{"formula": "alpha-MgSO4", "case": "C at the O position, site 8f at 0 0.25 0.06", "xc": "r2SCAN with HSE06 band edges", "PL FWHM (300 K, electron capture, initial charge +1) [eV]": 0.89}
{"formula": "Gd2S3-type Y2O3", "case": "self-trapped electron polaron", "xc": "r²SCAN", "remark": "no self-trapped carrier was found", "stabilisation energy of the self-trapped state [eV]": 0.00}
{"formula": "(100)-oriented Nd3Au3Bi4 surface", "sg": "I-43d", "case": "a half-occupied layer of Nd2Au2 termination above 2 Bi, from the bulk band edges", "xc": "HSE", "remark": "4f levels left out", "ionization potential (IP) [eV]": 4.23}
{"formula": "DyMn6Sn6", "sg": "P6/mmm", "case": "(10-11) surface, ending in 2 Sn over 3 Mn", "xc": "r²SCAN", "remark": "4f moments left out", "sphere-integrated magnetic moment of the topmost manganese atoms [μB]": 4.04}
{"formula": "(110)-oriented Hf3Si2 surface", "sg": "P4/mbm", "case": "a half-occupied layer of Si termination above Hf and, on the other side, a half-occupied layer of Si termination above Hf2Si2", "xc": "r²SCAN", "averaged surface energy E_surf [J/m²]": 2.33, "isotropic part of the mean tensile surface stress [N/m]": 2.1}
{"formula": "α-BiTaO4", "xc": "r²SCAN", "heat of formation [eV/atom]": -2.43}
{"formula": "rhombohedral LaAlO3", "sg": "R-3c", "case": "Si on Al's site next to a vacancy of O", "xc": "r²SCAN", "E_rel (lowest found at r = 4.14 Å, q = +3, zero at the nearest pair) [eV]": 0.19, "E_rel (lowest found at r = 4.34 Å, q = +3, zero at the nearest pair) [eV]": 0.20, "E_rel (lowest found at r = 4.35 Å, q = +3, zero at the nearest pair) [eV]": 0.19}
{"formula": "(101)-oriented T′-phase Nd2CuO4 surface", "case": "O termination above Nd", "xc": "r²SCAN", "work function Φ [eV]": 4.61}